Task: estimate the rev-vdW-DF2 result for SiHCl3 on Si-terminated NbSi2(10-12) with 16.3 F atoms per nm² preadsorbed (1.53 nm² surface supercell) (remark: the surface itself rearranges; the layer has a lower arrangement that the search missed; may include a further rebuilding of the surface).
Answer: maximum Cl–Si bond distance in the adsorbate 2.05 Å and length of the Si–H bond in the adsorbed state 1.48 Å